First-principles data

Compound, System, Method, Remark, Result
single Mo adatom on Ru(0001) with Mg in a quarter of its top layer, -, transition-state theory on RPBE with PBEsol's prefactor, not checked against measurements; the added element's arrangement is assumed, jump rate per path along the easiest diffusion direction at 25 °C 1.4e-26 s⁻¹; jump rate per path along the easiest diffusion direction at 100 °C 7.7e-19 s⁻¹; jump rate per path along the easiest diffusion direction at 250 °C 5e-10 s⁻¹; jump rate per path along the easiest diffusion direction at 400 °C 3.8e-05 s⁻¹
"amorphous Si3N4 with 4.3 NH2 and 4.3 NH per nm², carrying the product of Mo(CO)6 → Mo(CO)5* + CO", "reaction Mo(CO)5* + H2 → Mo(CO)4(H2)* + CO, 10 Pa gas pressure, 1.16 nm² cell", transition-state theory on r²SCAN+rVV10, not checked against measurements; its edge-sharing tetrahedra may be unusually reactive; one patch of a glass that a learned potential made; the ligand could probably leave far faster unaided; the slab has a lower form, "lg(A/s⁻¹) for the forward reaction of the adsorbed reactant, T = 250 °C 13.9; log10 of the first-order rate constant for reaction of the adsorbed species, in s⁻¹, at 250 °C 0.3"
"m-HfO2 (P21/c) with Zr on 50% of cation sites, arranged so the dopants fill neighbouring cation planes in turn, the planes normal to the polar phase's b axis", "supercell of Hf16Zr16O64, σ_ij = 0 for all components", r2SCAN meta-GGA, not checked against measurements, direction-averaged optical permittivity 4.70
anatase TiO2 with 1 Nd for Ti and 1 interstitial H in 8 formula units, "lowest arrangement found, stress-free, space group P1, the ideal anatase cell's axes a ≤ b, single domain at 0 K and fixed strain", r²SCAN+rVV10 with PBEsol's Born charges and ε∞, "this method missed its lab check; the cell is polar, so this may be a frozen ferroelectric's response", smallest eigenvalue of the static dielectric tensor 24.4; median eigenvalue of the static permittivity tensor ε_s 33.9; static relative permittivity ε_r (maximum principal value) 50.7